DFT results

| formula | symmetry | functional | result |
|---|---|---|---|
| Ni7GaSb2 | I4/mmm | r2SCAN meta-GGA | unscreened plasma frequency 3.81 eV; v_F,rms 3.79 ×10⁵ m/s; figure of merit ρ_0λ 14.3 ×10⁻¹⁶ Ω m²; lowest free-carrier plasma energy 3.65 eV; Drude plasma energy (maximum over directions) 4.11 eV; ρλ product along the best axis 13.4 ×10⁻¹⁶ Ω m² |
| Al12Mg16Ta | I-43m | r2SCAN meta-GGA | unscreened intraband plasma energy 3.26 eV; ħω of the lowest plasmon 13.53 eV; negative of the ratio of the real to the imaginary part of the permittivity at 633 nm 0.84; solar absorptance at zero transmittance 22 %; daylight transmittance of a 10 nm film 11 %; average interband ε₂ between 800 and 2500 nm 86 |
| babingtonite (Ca2Fe2HO15Si5) | - | r²SCAN+U | single-crystal elastic constant C45 0.9 GPa; single-crystal elastic constant C46 -7.0 GPa; single-crystal elastic constant C56 3.4 GPa |
| B12H12U | P31c | r2SCAN meta-GGA | single-crystal elastic constant C11 51.2 GPa; single-crystal elastic constant C12 19.8 GPa; single-crystal elastic constant C13 10.0 GPa; single-crystal elastic constant C33 60.8 GPa; single-crystal elastic constant C44 18.9 GPa; single-crystal elastic constant C15 -1.8 GPa |